Computed values

Mn₅Fe (space group Cm, #8) by MEAM (force field) → bulk modulus B_0 141 GPa
MgHg3STe3 (space group Amm2) by N12 → bulk modulus B_0 39 GPa
CaAg₂Al (space group P6₃/mmc, #194) by PET-OMAD-S (machine-learned potential) → bulk modulus B_0 57 GPa
Zn4SSeTe2 (space group P-4m2) by SevenNet-l3i5 (machine-learned potential) → bulk modulus B_0 53 GPa
Mg₂CuScS₄ (space group I4̄2m, #121) by DFT (PBEsol) → bulk modulus B_0 67 GPa
CsKCa2Bi2 (space group P4mm) by DFT (PBEsol) → bulk modulus B_0 17 GPa
TaW7 (space group I4/mmm) by DFT (PBEsol) → bulk modulus B_0 310 GPa
Ru₃Ge (space group Pm3̄m, #221) by hybrid DFT (HSE06) → bulk modulus B_0 238 GPa
V4Os3Co (space group P4/mmm) by SevenNet-0 (machine-learned potential) → bulk modulus B_0 267 GPa
Cu2MnSnS4 (space group Fmm2) by SevenNet-0+D3(BJ) (machine-learned potential) → bulk modulus B_0 63 GPa
Y2CoPt (space group P4/mmm) by DFT (PBEsol) → bulk modulus B_0 106 GPa
brucite-type H₂FeO₂ by rev-vdW-DF2 → bulk modulus B_0 58 GPa
Ta₅Mo (space group Cmmm, #65) by MACE-MPA-0 (machine-learned potential) → bulk modulus B_0 229 GPa
Hf₄Sb₂AsP (space group P3̄m1, #164) by SevenNet-0 (machine-learned potential) → bulk modulus B_0 107 GPa
CaTa₇O₉ (space group P4/mmm, #123), at the lattice parameters of BaTa₇O₉ by MACE-MPA-0 (machine-learned potential) → bulk modulus B_0 182 GPa
Ge₂PbS₃ (space group P3̄m1, #164) by PET-OMAD-S (machine-learned potential) → bulk modulus B_0 64 GPa